Computed values

[DFT-r2SCAN] TiNbMn₃Al (space group P6₃mc): volume per atom = 14.6 Å3/atom